DFT results

Q: What does DFT-PBEsol give for indium(I) selenide (Cmcm, #63)?
A: The formation energy is -0.29 eV per atom.

Task: estimate the DFT-PBEsol result for TaMo3Au2 (Amm2).
Answer: formation energy 0.07 eV per atom

Q: What does DFT-PBEsol give for KLiMg3O4 (Cm)?
A: The formation energy is -2.29 eV per atom.

Task: estimate the DFT-HSE06 result for AlIn2N2P (P3m1, #156) (remark: doubtful: it includes the strain energy of another functional's geometry).
Answer: formation energy -0.24 eV per atom